Calculated properties

## Na4Br3Cl [No. 38]
HSE06 results
hole effective mass mh* harmonically averaged over directions: 2.189 m_0
max. Γ phonon freq. (computed cell): 195.2 cm⁻¹

## Al5AsSb4 [No. 44]
PBEsol results
hole effective mass mh* harmonically averaged over directions: 0.306 m_0
polycrystalline shear modulus in the Voigt-Reuss-Hill approximation: 30.43 GPa
Hill-averaged Young's modulus: 77.40 GPa
Poisson's ratio from the Hill-averaged bulk and shear moduli: 0.272
Vickers hardness predicted by an empirical model: 4.594 GPa

## Zn3PbSe2STe [No. 8]
r²SCAN results
remark: doubtful
hole effective mass mh* harmonically averaged over directions: 0.735 m_0

## In4YLa3O12 [No. 6]
HSE06 results
hole effective mass mh* harmonically averaged over directions: 0.997 m_0
ΔH_mix relative to LaInO3 (Pnma) and YInO3 (Pnma): 5.975 meV per atom

## Mg4S5O3 [No. 146]
PBEsol results
hole effective mass mh* harmonically averaged over directions: 1.570 m_0
polycrystalline shear modulus in the Voigt-Reuss-Hill approximation: 40.52 GPa
Hill-averaged Young's modulus: 104.0 GPa
max. Γ phonon freq. (computed cell): 647.3 cm⁻¹
ΔH_mix relative to MgO2 (Pa-3) and MgS2 (Pa-3): 0.769 meV per atom
Poisson's ratio from the Hill-averaged bulk and shear moduli: 0.283

## PdCs2O2 [No. 36]
r2SCAN+D3(BJ)-ATM results
hole effective mass mh* harmonically averaged over directions: 2.094 m_0

## BiHgNaS4 [No. 82]
LDA results
remark: doubtful
hole effective mass mh* harmonically averaged over directions: 1.569 m_0

## GaAl4As2Bi3 [No. 119]
TM results
remark: doubtful: the gap is so narrow that the bands may be inverted
hole effective mass mh* harmonically averaged over directions: 0.057 m_0